RPBE ΔSCF on r2SCAN+rVV10 geometries gives a surface Co atom (bonded to 9 Co, and to Al of the adsorbate; level with the adsorbate-free surface's top heavy atom; one of 3 alike) beside reacted AlMe3 (split into CH3Al (on Co) and 2 × CH3 (on Co)) on clean Co(0001) (coverage 1.19 per nm²) (remark: its lab check passed, but had no case like this; other products may be lower; about the mean of a spin-split line) a Co 2p3/2 chemical shift referenced to the substrate's own Co 2p3/2 line of -0.13 eV.

r2SCAN ΔSCF on r2SCAN+rVV10 geometries predicts that a surface Co atom (bonded to 7 Si, and to C of the adsorbate; 1.2 Å below the adsorbate-free surface's top heavy atom) beside intact adsorbed W(CO)6 on uncovered (111) face of CoSi2 with a terminal silicon–cobalt–silicon trilayer (coverage 0.91 per nm²) (remark: its lab check passed, but had no case like this; partly dissociated, with a bond stretched by over 18%; at best metastable, as a reacted form is lower) has a Co 2p3/2 chemical shift referenced to the substrate's own Co 2p3/2 line of 0.04 eV, a Co 2p3/2 core-level shift excluding final-state screening, relative to the same line of the substrate of 0.08 eV and a Co 2p3/2 core-level shift from the substrate line (final-state part only) of -0.04 eV.

r2SCAN ΔSCF on r2SCAN+rVV10 geometries gives a Co atom (in C5H5Co; bonded to 5 C, and to 3 Si of the surface) of the adsorbed product of the step Si-H* + CoCp2 → Si-Co(C5H5)* + CpH on H-terminated Si(100)-(2×1) (one H per dimer atom) (coverage 0.85 per nm²) (remark: not checked against measurements; the product may have lower forms; about the mean of a spin-split line; less sure for a transition metal in a compound) a core-level Co 2p3/2 binding-energy shift (relative to Co bonded to 7 C in gaseous CoCp(CO)2) of -2.71 eV, an initial-state part of the Co 2p3/2 shift (relative to Co bonded to 7 C in gaseous CoCp(CO)2) of -0.16 eV and a final-state (screening) part of the Co 2p3/2 shift (relative to Co bonded to 7 C in gaseous CoCp(CO)2) of -2.55 eV.

PBEsol ΔSCF on r2SCAN+rVV10 geometries predicts that a Co atom (in C5H5Co; bonded to 5 C, and to 3 Ru of the surface) of the adsorbed product of the step Co(C5H5)(CO)* → Co(C5H5)* + CO* (earlier: CoCp(CO)2 dissociates at its bond to CO) on clean Ru(0001) (coverage 0.99 per nm²) (remark: not checked against measurements; not fully relaxed in its magnetic state; may be in another magnetic state; the product may have lower forms; less sure for a transition metal in a compound) has a core-level Co 2p3/2 binding-energy shift (relative to Co bonded to 7 C in gaseous CoCp(CO)2, after adding the adsorbate-free surface's work function) of -2.75 eV.